When VW3Se5Te3 (space group P3m1) is calculated with rVV10, the net magnetic moment μ is 0.07 μB per atom.
We ran r2SCAN on VCo4Ga3 (space group Cmmm) (ordered Cmmm structure with 42% unlike-atom pairs) and found that its net magnetic moment μ is 0.32 μB per atom.
When LaFe2CoC (space group P4/mmm) is calculated with r2SCAN (remark: doubtful: two programs disagree under PBEsol), the net magnetic moment μ is 1.21 μB per atom.
When Mn3Fe3Co2Ni2 (space group P4mm) is calculated with SOGGA (remark: doubtful), the net magnetic moment μ is 0.85 μB per atom.
We ran PBEsol on MnGa4 (space group Im-3m) (biaxially strained by -1% in the (110) plane) (remark: not the ground state) and found that its net magnetic moment μ is 0.10 μB per atom.
When Fe5Si7 (space group I4mm) (biaxially strained by -2% in the (001) plane) is calculated with TASK, the net magnetic moment μ is 0.44 μB per atom.
We ran TM on Hf2FeIr3 (space group Cmmm) and found that its net magnetic moment μ is 0.46 μB per atom.
We ran rev-vdW-DF2 on CrS2 (space group C2/m) (using the TiS2 cell parameters) and found that its net magnetic moment μ is 0.68 μB per atom.